Calculated properties

When Zn2P2S7 in C2, No. 5 is calculated with DFT (r2SCAN), the m_h* (3° from c*) is 1.3 mₑ, the hole effective mass at 3 degrees from the crystallographic a direction is 2.4 mₑ and the m*_h,b is 2.8 mₑ.

When SrCa2N2 in P-3m1, No. 164 is calculated with DFT (r2SCAN), the ab-plane hole mass is 1.4 mₑ and the c-axis hole mass m_h,c is 2.8 mₑ.